BaAg6Al4 [P-6m2] was studied in r2SCAN, where its PDOS(EF) of barium 5d orbitals per eV per atom of Ba equals 0.92, its PDOS(EF) of silver 4d orbitals per eV per atom of Ag equals 0.075 and its PDOS(EF) of aluminum 3p orbitals per eV per atom of Al equals 0.57.